Within r2SCAN+rVV10, monoclinic Tl₂Sr₃Cl₈ [#12] is found to have an energy above hull of 99 meV/atom, a cohesive energy of 3.93 eV/atom, a density of 3.48 g/cm³ and a formation energy with spin-orbit coupling of -2.284 eV/atom.